Computed values

PdS6F2 (C2/m)
functional: LDA
computed band gap: 0.9 eV

Al5N2As3 (R3m)
functional: HSE06
computed band gap: 0.0 eV

CaPt3ZnAl (P2/m)
functional: r²SCAN
density of states within about 0.2 eV of the Fermi level: 0.336 states/eV per atom

MgCd5Se4Te2 (P3m1)
functional: GGA-PBEsol
lowest optical phonon at the zone centre (negative if imaginary): 18.90 cm⁻¹

FeNi4 (Immm)
functional: HSE06
density of states within about 0.2 eV of the Fermi level: 0.367 states/eV per atom
spin polarisation near the Fermi level: -38.96 %
largest spin moment on one atom: 3.369 μB

Al3ScO6 (R-3)
functional: r²SCAN
mean electron effective mass: 0.48 electron masses

ordered HfS1.25Te0.75 (Pm), uniaxially strained by +1.6% along [100]
functional: rVV10
density of states within about 0.4 eV of the Fermi level: 0.174 states/eV per atom
energy relative to the unstrained cell: 1.965 meV/atom
uniaxial stress, positive in tension: 1.492 GPa

ordered CdSnP1.5Sb0.5 (C2), under biaxial strain of +4.5% in the (010) plane
functional: r²SCAN
energy relative to the unstrained cell: 24.55 meV/atom
mean in-plane stress, positive in tension: 3.013 GPa

ZrCuSn (P63mc)
functional: GGA-PBEsol
computed band gap: 0.0 eV

ZnTa2O6 (zinc tantalate) (C2/m)
functional: r²SCAN
mean electron effective mass: 0.93 electron masses

Cu2MgSiTe4 (I-4)
functional: r²SCAN
volume: 28 Å³ per atom

ilmenite-type LiTaO3 (R-3)
functional: GGA-PBEsol
remark: without LO-TO splitting
highest zone-center phonon frequency: 777 cm⁻¹

Hg3SeTe2 (P-4m2)
functional: GGA-PBEsol
remark: metallic, and in good metals electrons carry most of the heat; the lattice part leaves out scattering by electrons, so may be too high
lowest optical phonon at the zone centre (negative if imaginary): 16.17 cm⁻¹
mean lattice thermal conductivity at 300 K: 0.694 W/(m K)
lattice thermal conductivity across the c axis at 300 K: 0.752 W/(m K)
lattice thermal conductivity along the c axis at 300 K: 0.577 W/(m K)
mean lattice thermal conductivity at 300 K with a single isotope of each element: 0.695 W/(m K)

Heusler Co2MnGa (Fm-3m)
functional: MACE-MPA-0 (machine-learned potential)
volume: 12 Å³ per atom

Cr3Co4Zn (R-3m)
functional: r2SCAN+rVV10
net magnetic moment: 1.0 μB per atom

GeHf3C3Sn (Amm2)
functional: GGA-PBEsol
volume: 18 Å³ per atom

Ta2W2CN3 (Pmm2)
functional: HSE12s
density of states within about 0.2 eV of the Fermi level: 0.286 states/eV per atom

ordered Mg0.25Cd0.5Zn0.25S (R3m)
functional: r²SCAN
lowest optical phonon at the zone centre (negative if imaginary): 34.29 cm⁻¹

BeOsGe (I4mm)
functional: MN12-SX
computed smallest direct gap: 2.136 eV

Ti6Zn2As (P-62m)
functional: PET-OMAD-S (machine-learned potential)
lowest optical phonon at the zone centre (negative if imaginary): 114.1 cm⁻¹

TaVGe (Imma)
functional: HSE06
density of states within about 0.2 eV of the Fermi level: 0.381 states/eV per atom

CaLaCuGa (F-43m)
functional: WC
density of states within about 0.2 eV of the Fermi level: 0.698 states/eV per atom
mean Fermi velocity: 4.321 10⁵ m/s

ZrCoZn (Cmcm), -1.6% uniaxial strain along [001]
functional: MACE-MPA-0 (machine-learned potential)
remark: without LO-TO splitting
highest zone-center phonon frequency: 246 cm⁻¹

SrCa3Te2S2 (Cmmm)
functional: r2SCAN+D3(BJ)-ATM
mean electron effective mass: 0.35 electron masses